Computed values

[r2SCAN on HSE06 geometries] hexagonal boron nitride, pair made of O on the N site and a B vacancy defect, at the measured lattice, charge 0, spin 1, about C2v symmetry, nucleus: B with 3 N at 1.44 to 1.45 Å, 3.7 Å from the atom with the most spin, mean of 2 alike, the lower in isotropic coupling's size of 2 such: ¹¹B quadrupolar coupling constant CQ = 3.72 MHz, spin-up minus spin-down electron count in the atom's Voronoi cell = 0.008 electrons